DFT results

1. Na3Al2(PO4)2F3 in Cmc21: r2SCAN with spin–orbit coupling SOC-induced valence-band spin splitting 0.00 meV, conduction-band spin splitting Δc 0.00 meV
2. C4H12Cu3N20 in P-1: r2SCAN+rVV10 E_above_hull 399 meV per atom, cohesive energy 4.07 eV atom⁻¹, crystal density 2.21 g/cm³
3. Mg3AuZn in Imma: r²SCAN volume 20.1 Å3/atom
4. DyAl3Cl12 in P3112: r2SCAN+rVV10 shifted to the HSE06 gap (remark: 4f levels left out) photon energy at which the direct absorption coefficient reaches 1 μm⁻¹ 5.75 eV, calculated absorption edge offset above Eg 0.04 eV, photon energy at which the direct absorption coefficient reaches 10 μm⁻¹ 7.24 eV, linear absorption coefficient (direct transitions, 589 nm) 0.00 per μm, maximum theoretical PV efficiency for a 0.5-micrometer-thick absorber (direct absorption only) 0.0 %
5. Ca2CoVO6 in P21/m: r2SCAN+U shifted to the HSE06 gap calculated absorption edge offset above Eg 0.26 eV, photon energy at which the direct absorption coefficient reaches 10 μm⁻¹ 2.88 eV, linear absorption coefficient (direct transitions, 589 nm) 0.00 per μm, maximum theoretical PV efficiency for a 0.5-micrometer-thick absorber (direct absorption only) 6.9 %
6. Ca2RhCuIn in Imm2: r²SCAN principal EFG component Vzz at the Cu site 5.59 ×10²¹ V/m², electric field gradient asymmetry η at the copper nucleus 0.92, magnitude of CQ(Cu) 29.7 MHz, highest Cu NQR frequency 16.8 MHz, principal EFG component Vzz at the In site 16.1 ×10²¹ V/m², electric field gradient asymmetry η at the indium nucleus 0.39
7. BaAu2Zn5 in Immm: r²SCAN reflectivity (450 nm) 71 %, reflectivity (550 nm) 74 %, reflectivity (633 nm) 72 %, reflectivity (650 nm) 72 %
8. KCeGaS4 in P21/m: r2SCAN+rVV10 Ga–S nearest-neighbor distance 2.22 Å, Ce–S nearest-neighbor distance 2.73 Å, K–S nearest-neighbor distance 3.09 Å
9. Cs2MoBr2Cl4 in I4/mmm: r2SCAN+U+rVV10 VB1–VB2 splitting in the spin channel of the VBM 0.00 eV
10. Ca2CuRh3O8 in Cm: r2SCAN+U E_above_hull 69 meV per atom, crystal density 5.44 g/cm³
11. La3CoTe in P63/m: r2SCAN+rVV10 volume 28.6 Å3/atom
12. Cs6H5F in C2/m: r2SCAN with spin–orbit coupling SOC-induced valence-band spin splitting 0.00 meV, valence-band spin-splitting strength αv 0.00 eV Å, conduction-band spin splitting Δc 0.00 meV, spin-splitting parameter α of the conduction band 0.00 eV Å
13. ZnUO4 in Cmmm: r2SCAN shifted to the HSE06 gap photon energy at which the direct absorption coefficient reaches 1 μm⁻¹ 3.87 eV, calculated absorption edge offset above Eg 0.19 eV, photon energy at which the direct absorption coefficient reaches 10 μm⁻¹ 4.24 eV, linear absorption coefficient (direct transitions, 589 nm) 0.00 per μm, maximum theoretical PV efficiency for a 0.5-micrometer-thick absorber (direct absorption only) 0.2 %
14. Pd3Au3In2 in Pmmm: r²SCAN stiffness coefficient c44 46.7 GPa, stiffness coefficient c55 37.6 GPa, stiffness coefficient c66 43.5 GPa
15. Mg8Pd2In3 in Cmmm: r²SCAN volume 22.0 Å3/atom
16. CaRu2GeN in Cmcm: r²SCAN principal EFG component Vzz at the Ca site -0.47 ×10²¹ V/m², electric field gradient asymmetry η at the calcium nucleus 0.22, magnitude of CQ(Ca) 0.467 MHz, highest Ca NQR frequency 0.100 MHz, principal EFG component Vzz at the Ru site 8.67 ×10²¹ V/m², electric field gradient asymmetry η at the ruthenium nucleus 0.91
17. Sr2ZnBr6 in P21/c: r2SCAN+rVV10 calculated smallest valence-to-conduction band separation at the same k-point 4.17 eV
18. VCrCoGa in F-43m: r²SCAN volume 12.4 Å3/atom
19. MgPdAuGa in Pmmm: r²SCAN L* (CIELAB colour) 85, a* value 0.00, b* value 6, C*ab 6
20. Co2IrPt in R-3m: r²SCAN bare intraband plasma frequency ħω_p 6.55 eV, smallest principal value of unscreened ħω_p 4.61 eV, localised surface plasmon Q factor (−ε1/ε2) for 633 nm light 0.45, solar absorptance αs (opaque) 28 %, visible light transmittance of a 10 nm film 15 %, bandwidth of hyperbolic dispersion 0.00 eV
21. Pt2MnGa in P4/mmm: r²SCAN reflectivity (450 nm) 47 %, reflectivity (550 nm) 45 %, reflectivity (633 nm) 50 %, reflectivity (650 nm) 53 %
22. Gd2CI2 in P-3m1: r2SCAN+rVV10 absolute local spin moment on Gd including SOC 6.95 μ_B
23. Au4BiSb in Amm2: r²SCAN dNN(Au–Au) 2.84 Å, Au–Sb nearest-neighbor distance 2.85 Å, Au–Bi nearest-neighbor distance 2.96 Å
24. Y3Ag2Au in P4/mmm: r²SCAN calculated energy gap 0.00 eV